First-principles data

| Formula | Space group | System | Method | Result |
|---|---|---|---|---|
| zircon-type ScAsO4 | I41/amd | - | rSCAN | direction-averaged hole mass m_h (harmonic mean) 2.557 m_0 |
| ZnAlPS | - | film, in (112̄0) orientation,, thickness t ≈ 13 Å (ordered-cell indices), N substitution at the outermost P sites | HSE | calculated minimum direct band gap 2.762 eV |
| Fe₃N₂ | No. 62 | (001) facet, t_film = 16.5 Å | GGA-PBEsol | surface energy γ 2.12 J/m^2 |
| HfZrAl | No. 194 | - | rev-vdW-DF2 | bulk modulus 109 GPa |